Computed values

ordered Hf0.75Ti0.25S2 (space group P2/m), two-dimensional crystal, 2 layers thick | r²SCAN+D3(BJ) | mean distance to the nearest neighbour 2.481 Å | height between the outermost atoms 8.756 Å | mean spacing of the layers 5.847 Å